DFT results

Task: estimate the DFT (r2SCAN) result for Cd2Zn2S3Se (Fmm2).
Answer: theoretical largest energy gap near the Fermi level 1.709 eV and theoretical HOMO-LUMO gap 1.709 eV

Task: estimate the DFT (r2SCAN) result for Zn_{Tl} in Tl2ReCl6 (Fm-3m) (1 of 8 replaced) (remark: not the ground state; doubtful: the cell's symmetry or starting geometry may have kept it from a lower structure).
Answer: average of the 12 shortest interatomic distances from the doping site 3.429 Å and volume change per atom -1.323 %

Q: What does r2SCAN+rVV10 give for Zn_{Al} (next to 2 Al, 3 Mg and 6 Zr) in MgZrAl (P-62m) (1 of 9 replaced)?
A: The density of states within about 0.4 eV of the Fermi energy is 0.530 states/eV per atom.

Task: estimate the r2SCAN+SOC result for Zr_{Lu} in LuCo3B2 (P6/mmm) (1 of 6 replaced).
Answer: ΔE_sub -0.3 eV

Q: What does DFT (r2SCAN) give for P substituting for S (next to 2 Hf and 1 V) in Hf2ZrVS8 (P2/m) (1 in 16) (remark: doubtful: it includes the strain energy of another functional's geometry)?
A: The ΔE_sub is 1.9 eV.

Task: estimate the DFT (r2SCAN) result for the (10-10) surface of Cd5ZnS2Se4 (P31m) (slab thickness = 12.6 Å).
Answer: VBM depth below vacuum 6.1 eV

Task: estimate the DFT (PBEsol) result for neutral Ru_{Ir} (next to 6 La and 1 Ru) in La6RuIr2Rh (R3) (supercell of 30 atoms).
Answer: density of states within about 0.4 eV of the Fermi energy 0.567 states/eV per atom

Task: estimate the optPBE-vdW result for Fe_{Si} in SiO2 (I-42d) (x_Fe = 25%) (remark: doubtful: the cells may differ in a second way, such as a distortion that only some of them made, so their differences needn't come from the stated change).
Answer: theoretical largest energy gap near the Fermi level 2.413 eV and theoretical HOMO-LUMO gap 0.000 eV
As measured, undoped SiO2 (quartz, P3121) has a band gap of 9.0 eV (approximate).

Q: What does r2SCAN+rVV10 give for a neutral Si-on-Cu antisite (site 2 of 3) in Sr2NiCu3Si2 (P3m1) (32-atom cell)?
A: The density of states within about 0.4 eV of the Fermi energy is 0.384 states/eV per atom.

Task: estimate the DFT (LDA) result for H2V2O5 (C2/m).
Answer: density of states within about 0.2 eV of the Fermi energy 0.300 states/eV per atom, electron spin polarization in an energy window around EF 97.08 % and maximum spin magnetic moment on a single atom 1.095 μB

Q: What does r2SCAN+SOC give for the (100) surface of In2GaPSb2 (I-4m2) (slab thickness = 4.4 Å) (remark: doubtful: it includes the strain energy of another functional's geometry)?
A: The specific surface energy is 0.4 J m-2.

Task: estimate the DFT (r2SCAN) result for In_{Cd} (site 7 of 7) in Cd7Se5Te2 (R3m) (1 of 21 replaced).
Answer: ΔE_sub 0.8 eV